| Compound | Space group | Functional | Remark | Formation energy from the elements [eV atom⁻¹] |
|---|---|---|---|---|
| tetragonal Zr2CoPtCu2Sn2 | P-4m2, tetragonal | DFT (LDA) | doubtful: it includes the strain energy of another functional's geometry | -0.48 |
| cubic GdAg2In | Pm-3m, cubic | DFT-PBEsol | - | -0.23 |
| trigonal ZrP2O6F2 | P-3m1, trigonal | RPA@r2SCAN | - | -2.87 |
| cubic Co3IrN | Pm-3m, cubic | DFT-r2SCAN | doubtful | 0.11 |
| trigonal PdNiIn2Bi | P3m1, trigonal | PET-OMat-S (machine-learned potential) | - | -0.16 |
| orthorhombic ZrNbSi4C6 | Pmm2, orthorhombic | MACE-MPA-0 (machine-learned potential) | - | -0.12 |
| rhombohedral HgAg4As2 | R-3m, rhombohedral | DFT-HSE06 | doubtful: it includes the strain energy of another functional's geometry | 0.15 |
| tetragonal Zr4CrC2N3 | I4mm, tetragonal | DFT-PBEsol | not the ground state | -1.23 |
| tetragonal In2Cu2BiSb | P-4m2, tetragonal | DFT-PBEsol | - | 0.05 |
| tetragonal FePt6Ni | P4/mmm, tetragonal | DFT-PBEsol | - | -0.14 |
| Ag10Au2In3Bi | Pmmm | DFT-PBEsol | - | -0.04 |
| Sr3PbH2 | Cmcm | DFT-PBEsol | - | -0.59 |
| orthorhombic Zn3Hg2S4Te | Imm2, orthorhombic | PET-OMat-S (machine-learned potential) | - | -0.46 |
| monoclinic Sr2ZnO2I2 | C2/m, monoclinic | r2SCAN-L | doubtful: it includes the strain energy of another functional's geometry | -2.19 |
| tetragonal AgCuAl2Te4 | I-4, tetragonal | DFT-r2SCAN | - | -0.43 |
| monoclinic InAlBSb3 | Cc, monoclinic | DFT-r2SCAN | doubtful: it includes the strain energy of another functional's geometry | 0.08 |
| TaCoNiGa | P-42m | PET-OMat-S (machine-learned potential) | - | -0.32 |
| rhombohedral MgTi3Co4 | R-3m, rhombohedral | DFT-PBEsol | - | -0.34 |
| L12-ordered Fe3Pt | - | BEEF-vdW | - | -0.08 |
| Nb2MoVS8 | Pmm2 | r2SCAN+D3(BJ)-ATM | - | -1.18 |
| triclinic C8H5IN2O6 | P-1, triclinic | rVV10 | - | -0.27 |
| monoclinic Pb2Sn3HgTe6 | C2/m, monoclinic | PET-OMAD-S (machine-learned potential) | - | -0.27 |
| monoclinic FeMn2S4 | C2/m, monoclinic | DFT (LDA) | doubtful: it includes the strain energy of another functional's geometry | -0.80 |
| SrSn2Te3 | P-3m1 | r2SCAN+rVV10 | - | -0.82 |